## H-terminated Si(110) (one H per surface Si) after addition of 1.6 HF per nm², recoil ejection of H from the surface, 4.434 eV H recoil perpendicular to and away from the surface, site 0.71 Å below the outermost atom, 1 H–Si surface bond, cell area 1.25 nm², 0 K, one run
r²SCAN molecular dynamics results
gain in potential energy (at 1.88 fs): 0.42 eV
gain in potential energy (at 3.95 fs): 1.55 eV
gain in potential energy (at 6.54 fs): 2.78 eV
gain in potential energy (at 10.15 fs): 3.43 eV
gain in potential energy (at 14.98 fs): 3.72 eV
gain in potential energy (at 22.2 fs): 3.94 eV